First-principles data

PBEsol on HSE06 geometries predicts that the Sr_La–Va_O complex in A-type La2O3 (charge 0, spin 1/2, on the O site with 6 La at a mean 2.73 Å, about Cs symmetry, nucleus: La with 6 O at 2.30 to 2.76 Å, 3.93 Å from the atom with the most spin, mean of 2 alike) (remark: the isotropic part lacks core polarization) has an A_iso(¹³⁹La) of 162 MHz and an anisotropic HF constant b of ¹³⁹La (defined by A∥ = a + 2b) of 21.3 MHz.